DFT results

Task: estimate the r²SCAN with a full core hole result for an O atom (of a hydroxyl; neighbours Ga at 1.95 Å (which has 5 O), In at 2.14 Å (6 O); H at 0.982 Å; 0.98 Å from the defect) at interstitial H (charge +1; as a hydroxyl; nearest metals Ga at 2.3 Å, Ga at 2.7 Å, In at 2.8 Å, Zn at 2.9 Å and In at 3.0 Å) in amorphous InGaZnO4 generated with a cooling rate of 3 K/ps (1 eV broadening, energy scale calibrated to ZnO's measured peak) (remark: not checked against measurements; a learned potential made the glass; includes a lasting rearrangement of the glass).
Answer: peak cross-section of the O K-edge absorption (1st of 2 peaks) 0.77 Mb and peak cross-section of the O K-edge absorption (2nd of 2 peaks) 1.40 Mb